DFT results

formula & space group & system & theory & remark & result \\
\hline
wurtzite GaN doped with 8.33% Y on the cation sites & - & zero stress, single Ga$_{44}$Y$_4$N$_{48}$ SQS, lowest-energy unconstrained switching path found, 48 f.u. reversed & r2SCAN & not checked against measurements & activation barrier for ferroelectric switching 95.5 meV per formula unit \\
the Σ41 (338)[1-10] symmetric tilt grain boundary in bcc W & - & - & PBEsol & the same calculation in r2SCAN missed its lab check & grain boundary energy 2.356 J/m^2 \\
wurtzite GaN & P63mc & Ca on Ga's site next to interstitial H, net spin 1 μB at charge +1 and 0 μB at charge 0 & HISS & such values missed their lab check & Franck–Condon shift d$_{FC}$ in charge state +1, from the geometry of charge state 0 0.69 eV; Huang–Rhys factor in charge state +1, starting from the geometry of charge state 0 18; ħΩ (charge +1, +1/0 configuration coordinate) 34 meV; Franck–Condon shift d$_{FC}$ in charge state 0, from the geometry of charge state +1 0.77 eV; Huang–Rhys factor in charge state 0, starting from the geometry of charge state +1 19; ħΩ (charge 0, +1/0 configuration coordinate) 37 meV \\
bixbyite In$_2$O$_3$ & - & N-Al pair (NO–AlIn), lowest-energy configuration for each charge state & HSE06 & the supercell may bias an open shell's anisotropy; its two charges lie on unlike sites or axes; not checked against measurements & thermodynamic transition level ε(+1/0) relative to the valence band maximum at a hydrostatic volumetric strain of -1.5% 1.965 eV; thermodynamic transition level +1/0 above the valence band edge for -2% biaxial strain on (001), in the most stable defect orientation 2.022 eV; (+1/0) charge transition level above the VBM at -1% strain under uniaxial stress along [110], most favorable defect orientation 2.015 eV; (+1/0) charge transition level above the VBM at +1% strain under uniaxial stress along [110], most favorable defect orientation 2.004 eV \\
reaction Rh(acac)3* → Rh(CH3C(O)CHC(CH2)O)(acac)2* + H* on Si-terminated MnP-type RhSi(011) (axes b < a < c) & - & acac: acetylacetonate & optB88-vdW//rev-vdW-DF2 & this method puts whole depositions too far uphill & ΔE$_r$ (each adsorbed species calculated separately) -2.23 eV \\
Ni(CH2CHCH2) adsorbed on Ni/Si-terminated NiSi(111) & - & - & r2SCAN+rVV10//rev-vdW-DF2 & the same calculation in rev-vdW-DF2 missed its lab check & formation energy referenced to solid Ni and gas-phase CH$_4$ and H$_2$ 1.44 eV \\
N(CH3)2 adsorbed on Sc/Si-terminated ScSi(010) (axes c < a < b) & - & - & rev-vdW-DF2 & - & q$_{Bader}$(ads) -0.77 e; work function shift on adsorption at 1 adsorbate per 1.16 nm² 0.08 eV; highest harmonic vibrational frequency of the adsorbate 2960 cm^-1 \\
gaseous MoOFCl & - & name: chlorofluorooxomolybdenum & binary-encounter-Bethe (BEB) theory on Hartree-Fock orbitals with an ωB97M-V threshold & not checked against measurements; Hartree-Fock's electronic state may differ from DFT's & ⟨σ$_{ion}$ v⟩ for Maxwellian electrons at kT_e = 2 eV 1.1e-16 m³/s; ⟨σ$_{ion}$ v⟩ for Maxwellian electrons at kT_e = 3 eV 1.1e-15 m³/s; ⟨σ$_{ion}$ v⟩ for Maxwellian electrons at kT_e = 5 eV 8.5e-15 m³/s; ⟨σ$_{ion}$ v⟩ for Maxwellian electrons at kT_e = 10 eV 5.1e-14 m³/s \\
gaseous SiEt⁺ & - & singlet, cation of: ethylsilicon & ωB97X-D3(BJ) & - & ZPE correction 1.724 eV; harmonic frequency of the softest vibrational mode 193 cm^-1; highest harmonic frequency 3215 cm^-1 \\
gaseous MoCl3(OtBu) & - & name: (tert-butoxo)trichloromolybdenum & PBE0-D3(BJ)//ωB97X-D3(BJ) & not checked against measurements & VIE 8.13 eV; adiabatic ionization energy (AIE) 7.73 eV; vertical electron affinity 1.29 eV; electron affinity (adiabatic) 2.16 eV; vertical detachment energy of the anion 3.02 eV \\
single S-for-W substitution in a freestanding 2H-WS$_2$ monolayer strained in plane to ε$_{xx}$ = ε$_{yy}$ = +2% & - & - & rev-vdW-DF2 & such values missed their lab check & (1+/0) defect level above the top of the valence band -0.22 eV; (1+/0) defect level below the bottom of the conduction band 1.67 eV; CTL (+1/0) w.r.t. vacuum -6.08 eV; (0/1-) defect level above the top of the valence band 1.32 eV; (0/1-) defect level below the bottom of the conduction band 0.13 eV; CTL (0/-1) w.r.t. vacuum -4.54 eV \\
ZnInGaO$_4$ & No. 160 & Bi at the Ga position (BiGa), under the most favourable growth conditions for the dopant, Δμ_Bi = 0 eV and Δμ_Ga = -2.2 eV relative to the elemental phases & r2SCAN with HSE06 band edges & not checked against measurements & formation energy (charge +2, Fermi level at VBM) -1.00 eV; formation energy (charge +1, Fermi level at VBM) 0.01 eV; formation energy (charge 0, Fermi level at VBM) 1.53 eV; defect formation energy at mid-gap 1.53 eV \\
gas-phase ion-pair dissociation e⁻ + TiCl$_3$Br → TiCl$_2$Br⁺ + Cl⁻ + e⁻ & - & - & r2SCAN-D4//ωB97X-D3(BJ) & not checked against measurements & thermodynamic threshold (T = 0 K) 9.15 eV \\
substitutional P on the N site (P_N) in freestanding monolayer h-BN & - & - & r2SCAN+rVV10 & depends on the cell's size; a lower bound, as the guest's own compounds aren't counted; not checked against measurements & formation energy for q = 0, B-rich, with μ_P set by black P 1.48 eV; formation energy for q = 0, N-rich, with μ_P set by black P 4.17 eV \\
4H-SiC & - & vacancy-Ge pair (VC–GeSi), 4H polytype, charge +1, spin 1/2, on the hexagonal site of Si and the quasi-cubic site of C, about Cs symmetry, nucleus: C with 4 Si at 1.85 to 1.91 Å, 3.74 Å from the atom with the most spin, mean of 2 alike & HSE06 & - & A(¹³C) principal value (smallest in magnitude) 14.8 MHz; ¹³C hyperfine principal value A$_2$ (intermediate in magnitude) 15.0 MHz; largest-magnitude principal value of the ¹³C hyperfine tensor 22.5 MHz; core spin-polarisation contribution to the ¹³C Fermi contact term -2.14 MHz \\
Ge–Te bond oxidation in GeH$_2$(OH)-TeGeH$_3$ (GeTe cluster model) by aqueous Br$_2$ & - & stepwise oxidation mechanism, 3 additional explicit waters, etchant concentration 1 mol/L & ωB97M-V/C-PCM//B3LYP-D4 & this method missed its lab check; the change with temperature is unreliable; rough, as its top isn't a saddle & log10 of the pseudo-first-order Eyring rate constant per bond in s⁻¹ at 80 °C and 1 mol/L etchant 3.1 \\